First-principles data

Tl2SiF6 in Fm-3m; r2SCAN+rVV10; mass density 6.32 g/cm3; formation energy with respect to competing phases 8 meV atom⁻¹; crystal binding energy relative to isolated atoms 4.54 eV per atom; vs lab value: density 5.72 g/cm³
Na4Ba3N in P63/m; DFT-r2SCAN; mass density 2.53 g/cm3; formation energy with respect to competing phases 4 meV atom⁻¹; crystal binding energy relative to isolated atoms 2.14 eV per atom; density of states at the Fermi level 0.52 per eV per atom
Cd2CrO4 in Fd-3m; r2SCAN+U; mass density 6.41 g/cm3; formation energy with respect to competing phases 131 meV atom⁻¹
UCoBN in P4/nmm; DFT-r2SCAN; mass density 11.86 g/cm3; formation energy with respect to competing phases -18 meV atom⁻¹; crystal binding energy relative to isolated atoms 6.23 eV per atom; density of states at the Fermi level 0.51 per eV per atom
Sc2Hf2Ru7As6 in Fmmm; DFT-r2SCAN; mass density 10.01 g/cm3; crystal binding energy relative to isolated atoms 5.62 eV per atom; density of states at the Fermi level 0.624 per eV per atom
Ta14Re2PdSe2 in I4/mmm, no spin; r2SCAN+rVV10; mass density 15.73 g/cm3; crystal binding energy relative to isolated atoms 7.81 eV per atom; density of states at the Fermi level 0.485 per eV per atom
ordered CsSn0.5Si0.5I3 in I4/m; r2SCAN+rVV10; mass density 4.59 g/cm3; formation energy with respect to competing phases 86 meV atom⁻¹; crystal binding energy relative to isolated atoms 2.75 eV per atom
Ni3Zn2Si in P-3m1; DFT-r2SCAN; mass density 8.21 g/cm3; crystal binding energy relative to isolated atoms 3.94 eV per atom; density of states at the Fermi level 0.47 per eV per atom
Li2SrSnTe4 in I-42m; r2SCAN+rVV10; mass density 4.79 g/cm3; formation energy with respect to competing phases 21 meV atom⁻¹; crystal binding energy relative to isolated atoms 3.34 eV per atom
CeRhSb in Pnma; DFT-PBE; mass density 9.04 g/cm3; formation energy with respect to competing phases -84 meV atom⁻¹; crystal binding energy relative to isolated atoms 5.23 eV per atom; density of states at the Fermi level 0.70 per eV per atom
Mn2ScMoO6 in P1; r2SCAN+U; mass density 4.98 g/cm3; formation energy with respect to competing phases 33 meV atom⁻¹
Li6AlSi in R-3m; DFT-PBE; mass density 1.29 g/cm3; formation energy with respect to competing phases 17 meV atom⁻¹; crystal binding energy relative to isolated atoms 2.40 eV per atom; density of states at the Fermi level 0.28 per eV per atom
Ba3AuO2I3 in R32; DFT-PBE; mass density 5.29 g/cm3; formation energy with respect to competing phases 49 meV atom⁻¹; crystal binding energy relative to isolated atoms 3.96 eV per atom
TlGaF4 in I4/mcm; r2SCAN+rVV10; mass density 6.74 g/cm3; formation energy with respect to competing phases 12 meV atom⁻¹; crystal binding energy relative to isolated atoms 4.14 eV per atom
CrAsTe3 in P3m1; r2SCAN+rVV10; mass density 6.27 g/cm3; formation energy with respect to competing phases 23 meV atom⁻¹; crystal binding energy relative to isolated atoms 3.07 eV per atom
Y2CrVO8 in F222; r2SCAN+U; mass density 4.27 g/cm3; formation energy with respect to competing phases 1 meV atom⁻¹
SrFeO(BO3) in P-6; DFT-r2SCAN; mass density 4.31 g/cm3; formation energy with respect to competing phases 22 meV atom⁻¹; crystal binding energy relative to isolated atoms 5.96 eV per atom
Sr2NdBiO6 in P21/c; DFT-r2SCAN; mass density 6.65 g/cm3; formation energy with respect to competing phases -25 meV atom⁻¹
NbCoPd2 in I4/mmm; DFT-r2SCAN; mass density 10.40 g/cm3; formation energy with respect to competing phases 95 meV atom⁻¹; crystal binding energy relative to isolated atoms 5.07 eV per atom; density of states at the Fermi level 0.45 per eV per atom
Li3CaMnN3 in R-3; r2SCAN+rVV10; mass density 3.06 g/cm3; formation energy with respect to competing phases -25 meV atom⁻¹; crystal binding energy relative to isolated atoms 3.96 eV per atom
MgAu2In in Fm-3m; DFT-r2SCAN; mass density 11.86 g/cm3; formation energy with respect to competing phases 38 meV atom⁻¹; crystal binding energy relative to isolated atoms 3.15 eV per atom; density of states at the Fermi level 0.25 per eV per atom
LiIr2O3(OH)3 in Cm; r2SCAN+D4; mass density 7.25 g/cm3; formation energy with respect to competing phases 97 meV atom⁻¹
ordered Cs0.5Na0.5O in Pmmn; DFT-r2SCAN; mass density 4.32 g/cm3; formation energy with respect to competing phases 46 meV atom⁻¹; crystal binding energy relative to isolated atoms 2.98 eV per atom
Mn2FeSi in F-43m, spin-restricted; DFT-r2SCAN; mass density 7.74 g/cm3; crystal binding energy relative to isolated atoms 3.82 eV per atom; density of states at the Fermi level 1.34 per eV per atom
LaCo12B6 in R-3m; DFT-r2SCAN; mass density 7.97 g/cm3; formation energy with respect to competing phases -2 meV atom⁻¹; crystal binding energy relative to isolated atoms 5.39 eV per atom; density of states at the Fermi level 0.53 per eV per atom
Nb3Ga2 in P4/mbm, spin-restricted; DFT-PBE; mass density 8.19 g/cm3; crystal binding energy relative to isolated atoms 5.61 eV per atom; density of states at the Fermi level 0.40 per eV per atom
DyS in Fm-3m; DFT-PBE; mass density 7.68 g/cm3; formation energy with respect to competing phases -202 meV atom⁻¹; density of states at the Fermi level 0.44 per eV per atom
Na6PdAu2 in Immm; DFT-PBE; mass density 4.69 g/cm3; formation energy with respect to competing phases 42 meV atom⁻¹; crystal binding energy relative to isolated atoms 1.99 eV per atom; density of states at the Fermi level 0.32 per eV per atom
LaYO2Cl2 in Pmma; DFT-r2SCAN; mass density 5.00 g/cm3; formation energy with respect to competing phases 21 meV atom⁻¹; crystal binding energy relative to isolated atoms 6.16 eV per atom
Ni3V2O6 in P-1; r2SCAN+U; mass density 5.68 g/cm3
KEuO2 in I-42d; DFT-PBE; mass density 4.28 g/cm3; formation energy with respect to competing phases 167 meV atom⁻¹; crystal binding energy relative to isolated atoms 4.43 eV per atom; density of states at the Fermi level 1.75 per eV per atom; vs lab value: KEuO2 (α-NaFeO2 type, R-3m): density 5.47 g/cm³ (powder, directly measured, not X-ray density)
Ca4EuO5 in I4/mmm; DFT-r2SCAN; mass density 4.55 g/cm3; formation energy with respect to competing phases 26 meV atom⁻¹; crystal binding energy relative to isolated atoms 5.63 eV per atom; density of states at the Fermi level 0.08 per eV per atom